{"formula": "monoclinic zirconia", "case": "Sc–Sc defect pair (Sc_Zr–Sc_Zr), charge -1, spin 1/2, about C1 symmetry, nucleus: Zr with 7 O at 2.05 to 2.24 Å, 2.24 Å from the atom with the most spin", "xc": "PBEsol on HSE06 geometries", "remark": "this charge is never the stable one; the isotropic part lacks core polarization", "axial ⁹¹Zr hyperfine coupling b (A∥ = a + 2b) [MHz]": 0.34}